bare monoclinic HfO2(001), Cl atom (bonded to Hf of the surface) of reacted Cl2 (split into Cl (on Hf) and Cl (on O)), coverage 0.95 per nm² by HSE06 ΔSCF on r2SCAN+rVV10 geometries (remark: its lab check passed, but had no case like this; the surface is metastable, as it has a lower form; other products may be lower) -> core-level Cl 2p3/2 binding energy (from the vacuum level of the adsorbate-free surface, calibrated to one measured line) 204.08 eV